Computed values

When the (001) Cu1 Mg1 P1 surface (P4/nmm) (12.2 Å thick) is calculated with r²SCAN, the computed smallest direct gap is 0.633 eV.

When Ba1 H1 Li1 O1 (P4/nmm) is calculated with r²SCAN, the lattice constant a is 3.900 Å and the lattice constant c is 7.677 Å.

When the (100) Ba1 Bi4 Mg2 Sr1 surface (I4mm) (9.3 Å thick) is calculated with SOGGA, the computed band gap is 0.0 eV.

When the (001) surface of RuRh5Al6 (Immm) (6.3 Å film) is calculated with HSE03, the computed band gap is 0.0 eV.